Within r2SCAN+D3(BJ), the neutral S_Mg defect in MgTa2S4 (Imm2) (35-atom cell, from the pure elements) is found to have a formation energy of 2.30 eV.
Within r2SCAN+SOC, a neutral Rh-on-Zr antisite in ZrRhAl5 (P4/mmm) (28-atom cell, from the pure elements) is found to have a formation energy of 1.15 eV.
The neutral V_Si defect (site 2 of 2) in TaTi3Si2Ge2 (Pmm2) (32-atom cell, from the pure elements) was studied in PET-OMAD-S (machine-learned potential), where its formation energy equals 2.18 eV.
The neutral V_Se defect in Hg2ZnSeTe2 (P3m1) (24-atom cell, from the pure elements) was studied in HSE06 (remark: doubtful: it includes the strain energy of another functional's geometry), where its formation energy equals 1.72 eV.
Within MS-PBEl, a neutral Mg-on-Ga antisite (site 2 of 2) in Mg2Ga (P31m) (54-atom cell, Ga-rich) (remark: doubtful: it includes the strain energy of another functional's geometry) is found to have a formation energy of 0.95 eV.
A neutral F vacancy (11-fold site) in Pb4F7I (Cmcm) (24-atom cell, from the pure elements) was studied in SCAN+rVV10 (remark: doubtful: it includes the strain energy of another functional's geometry), where its formation energy equals 5.20 eV.
The neutral Ge_i defect in LaGeI (P-3m1) (24-atom cell, from the pure elements) was studied in MACE-MPA-0 (machine-learned potential) (remark: doubtful: it includes the strain energy of another functional's geometry), where its formation energy equals 2.47 eV.
A neutral C interstitial in NiHfP2 (P4/nmm) (32-atom cell, from the pure elements) was studied in r²SCAN, where its formation energy equals 3.52 eV.
Within PET-OMat-S (machine-learned potential), a neutral Sb vacancy (site 2 of 3) in Al6AsSb5 (Pmm2) (48-atom cell, from the pure elements) is found to have a formation energy of 3.08 eV.
The neutral B_i defect in ordered BaMg2In1.5Ga0.5 (P-4m2) (30-atom cell, from the pure elements) was studied in r²SCAN, where its formation energy equals 1.40 eV.
Within r²SCAN, the neutral V_Ti defect (7-fold site) in ordered Zr0.5Ti0.5Si0.5Ge0.5 (Pm) (32-atom cell, from the pure elements) is found to have a formation energy of 2.55 eV.
A neutral Br vacancy in a sheet of RhPoBr (36-atom cell, from the pure elements) was studied in LDA (remark: doubtful: it includes the strain energy of another functional's geometry), where its formation energy equals 2.88 eV.
The neutral Ag_i defect in Ag5Cu2 (C2/m) (35-atom cell, Cu-rich) was studied in HSE06 (remark: doubtful: it includes the strain energy of another functional's geometry), where its formation energy equals 2.89 eV.
Within LDA, the neutral V_Rb defect in ordered Rb0.5K1.5AuP (Pm) (32-atom cell, from the pure elements) (remark: doubtful: it includes the strain energy of another functional's geometry) is found to have a formation energy of 1.71 eV.
Within LDA, the neutral V_Sn defect in SnSi5 (Cmc2_1) (36-atom cell, Si-rich) (remark: doubtful: it includes the strain energy of another functional's geometry) is found to have a formation energy of 4.23 eV.
The neutral V_W defect (next to 2 Mo and 6 W) in ordered W0.875Mo0.125 (Im-3m) (32-atom cell, Mo-rich) was studied in r²SCAN (remark: doubtful), where its formation energy equals 3.64 eV.
Within optB88-vdW, the neutral V_Ca defect in CaAuZn3 (C2/c) (30-atom cell, from the pure elements) (remark: doubtful: it includes the strain energy of another functional's geometry) is found to have a formation energy of 2.82 eV.
The neutral V_Ga defect (next to 2 As and 2 P) in ordered Ga0.5Al0.5P0.25As0.75 (Pmm2) (32-atom cell, from the pure elements) was studied in PBEsol, where its formation energy equals 4.01 eV.
Within HSE06, the neutral In_Te defect (site 2 of 4) in ordered In0.8Ga0.2Te0.8Se0.2 (Imm2) (30-atom cell, from the pure elements) (remark: doubtful: it includes the strain energy of another functional's geometry) is found to have a formation energy of 0.44 eV.
Within optPBE-vdW, the neutral V_Ga defect (next to 2 As and 2 Sb) in ordered In0.4Ga0.6As0.8Sb0.2 (Cm) (30-atom cell, from the pure elements) (remark: doubtful) is found to have a formation energy of 2.39 eV.
The neutral Y_i defect in Y2AuIn8 (P4/mmm) (33-atom cell, from the pure elements) was studied in PBEsol (remark: doubtful), where its formation energy equals -0.22 eV.
The neutral V_Fr defect in Fr2AgSbCl6 (Fm-3m) (30-atom cell, from the pure elements) was studied in HSE06 (remark: doubtful: it includes the strain energy of another functional's geometry), where its formation energy equals 4.32 eV.
The neutral As_Sb defect (next to 4 In) in ordered In0.5Al0.5As0.5Sb0.5 (P3m1) (32-atom cell, from the pure elements) was studied in HSE06 (remark: doubtful: it includes the strain energy of another functional's geometry), where its formation energy equals -0.47 eV.
Within PBEsol, the neutral V_C defect in TiMoCN (P3) (36-atom cell, from the pure elements) is found to have a formation energy of -0.42 eV.
Within PBEsol, the neutral V_Hg defect (next to 4 Se) in ordered Cd0.5Hg0.5Se0.75Te0.25 (P3m1) (32-atom cell, from the pure elements) is found to have a formation energy of 2.00 eV.
A neutral Mo vacancy (next to 6 N) in TiMo3C2N2 (P-6m2) (32-atom cell, from the pure elements) was studied in PBEsol, where its formation energy equals 3.92 eV.
The neutral Pd_Ge defect in Pd2Ge (I4/mmm) (24-atom cell, Pd-rich) was studied in mBEEF (remark: doubtful: it includes the strain energy of another functional's geometry), where its formation energy equals 0.50 eV.
Within PBEsol, a neutral Ca vacancy in Ca3GeN3 (R-3) (28-atom cell, from the pure elements) is found to have a formation energy of 3.52 eV.
The neutral V_Si defect in ordered Sn0.5Ge0.25Si0.25 (P-3m1) (32-atom cell, from the pure elements) was studied in PBEsol, where its formation energy equals -0.40 eV.
Within HSE06, the neutral Ga_In defect in ordered In0.25Ga0.25Al0.5N (C2/m) (32-atom cell, from the pure elements) (remark: doubtful: it includes the strain energy of another functional's geometry) is found to have a formation energy of -1.11 eV.
Within PET-OMat-S (machine-learned potential), a neutral Mo vacancy in MoPd6Al (P4/mmm) (32-atom cell, from the pure elements) is found to have a formation energy of 0.37 eV.
Within HSE06, the neutral V_Li defect in LiHSe (Cc) (72-atom cell, from the pure elements) (remark: doubtful: it includes the strain energy of another functional's geometry) is found to have a formation energy of 3.97 eV.